Ag<sub>5</sub>CuO<sub>2</sub>Te [P4/mmm, No. 123] by GGA-PBEsol => ρ<sub>calc</sub> 7.424 g/cm³, mean nearest-neighbor separation 2.263 Å, length of lattice vector a 4.178 Å, c lattice constant 9.772 Å, mean distance between the silver site and the 2 closest atoms 2.412 Å
VRhCoPd [Pmmm, No. 47] by GGA-PBEsol (remark: doubtful) => ρ<sub>calc</sub> 10.44 g/cm³, mean nearest-neighbor separation 2.592 Å, length of lattice vector a 3.661 Å, cell length b 3.670 Å, c lattice constant 3.778 Å, mean distance between the palladium site and the 12 closest atoms 2.619 Å
Mg4ZnS5 [R-3m] by r²SCAN => ρ<sub>calc</sub> 3.108 g/cm³, mean nearest-neighbor separation 2.578 Å, length of lattice vector a 3.656 Å, c lattice constant 44.72 Å, mean distance between the sulfur site and the 6 closest atoms 2.584 Å
CaWO3 [Imma] by GGA-PBEsol => ρ<sub>calc</sub> 7.618 g/cm³, mean nearest-neighbor separation 2.067 Å, length of lattice vector a 5.526 Å, cell length b 7.740 Å, c lattice constant 5.543 Å, mean distance between the calcium site and the 12 closest atoms 2.773 Å
HfNb<sub>4</sub>Se<sub>7</sub>Te<sub>3</sub> [P3m1, No. 156] by r2SCAN+rVV10 => ρ<sub>calc</sub> 6.791 g/cm³, mean nearest-neighbor separation 2.656 Å, length of lattice vector a 3.602 Å, c lattice constant 32.32 Å, mean distance between the niobium site and the 6 closest atoms 2.686 Å
ordered LaCo<sub>2</sub>Mg<sub>0.5</sub>Zn<sub>0.5</sub> [Amm2, No. 38] by GGA-PBEsol => ρ<sub>calc</sub> 6.593 g/cm³, mean nearest-neighbor separation 2.541 Å, length of lattice vector a 3.955 Å, cell length b 6.480 Å, c lattice constant 11.86 Å, mean distance between the lanthanum site and the 14 closest atoms 3.335 Å
AlBiO<sub>3</sub> [C2/m, No. 12] by HSE => ρ<sub>calc</sub> 7.736 g/cm³, mean nearest-neighbor separation 1.927 Å, length of lattice vector a 9.676 Å, cell length b 3.890 Å, c lattice constant 6.554 Å, angle between the a and c axes of the conventional cell 98.73 degrees [lab value: AlBiO3 (perovskite, R3c): density 8.201 g/cm³ (from unit-cell volume)]
YPdMn [Pmma, No. 51] by GGA-PBEsol (remark: not the ground state; doubtful) => ρ<sub>calc</sub> 7.495 g/cm³, mean nearest-neighbor separation 2.458 Å, length of lattice vector a 3.900 Å, cell length b 3.932 Å, c lattice constant 7.233 Å, mean distance between the palladium site and the 3 closest atoms 2.551 Å
MoCu [Pm-3m, No. 221] by r²SCAN => ρ<sub>calc</sub> 9.713 g/cm³, mean nearest-neighbor separation 2.607 Å, length of lattice vector a 3.010 Å, d<sub>min</sub>(Mo–any atom) 2.607 Å
C<sub>10</sub>H<sub>16</sub>N<sub>2</sub>Se<sub>2</sub> [P-1, No. 2], at 1 GPa by HSE06+D3 => ρ<sub>calc</sub> 1.828 g/cm³, mean nearest-neighbor separation 1.154 Å, average Se-site bond length (first coordination sphere) 1.899 Å
Sr<sub>3</sub>FeNb<sub>2</sub>O<sub>9</sub> [P-3m1, No. 164] by r²SCAN => ρ<sub>calc</sub> 5.591 g/cm³, mean nearest-neighbor separation 2.140 Å, length of lattice vector a 5.659 Å, c lattice constant 6.945 Å, mean distance between the strontium site and the 12 closest atoms 2.832 Å
PdSb [Cmcm] by GGA-PBEsol => ρ<sub>calc</sub> 9.404 g/cm³, mean nearest-neighbor separation 2.739 Å, length of lattice vector a 4.095 Å, cell length b 7.061 Å, c lattice constant 5.575 Å, mean distance between the antimony site and the 6 closest atoms 2.740 Å [lab value: PdSb (sudburyite, P63/mmc): density 9.41 g/cm³ (X-ray density)]